DFT results

compound, symmetry, case, functional, result
InGaAlAs3, Imm2, -, PBE, formation energy -0.3 eV/atom
Pt₃V, Pm3̄m, on the lattice of FePt3, PBEsol, nearest-neighbor distance averaged over all atoms 2.727 Å; average distance from the V site to its 12 nearest neighbors 2.727 Å
VHfO₄, Cmmm, -0.8% uniaxial strain along [100], r²SCAN+rVV10, magnetization M 0.2 μB/atom
Ga5BN4As2, P3m1, -, PET-MAD-S 1.6 (machine-learned potential), isotropic shear modulus μ (Hill approximation) 74.62 GPa; Young's modulus (Voigt–Reuss–Hill average) 190.0 GPa; stiffness matrix element C11 238.9 GPa; stiffness matrix element C12 86.68 GPa; stiffness matrix element C13 78.54 GPa; stiffness matrix element C33 294.6 GPa
NbTaLuYO₈, P2, -, PBEsol, atomic volume 12 Å³/atom
Hf₂MgO₅, Cmcm, +2.25% uniaxial strain along [001], PBEsol, atomic volume 13 Å³/atom
SnWSe₄, -, sheet, rSCAN, theoretical bandgap energy 0.0 eV
ordered Zn₀.₂₅Cd₀.₇₅S, P4̄3m, -, Stillinger-Weber (force field), bulk elastic modulus 65 GPa